First-principles data

Au3Al2 in Pnma, (100) surface plane, 11.9 Å film / HSE06 / electronic density of states near the Fermi level (within about 0.2 eV) 0.278 states/eV per atom
In2FeCo9N3 in P-3m1 / N12 / net magnetization 0.82 Bohr magnetons per atom
Ba4PdAg3 in Pmm2, In substituting for Pd, 1 in 4 / r2SCAN+D3(BJ)-ATM / electronic density of states near the Fermi level (within about 0.4 eV) 0.691 states/eV per atom
ErTlSe2 in R-3m, (11-20) surface plane, 4.1 Å film / PBEsol / maximum local spin moment 2.713 μB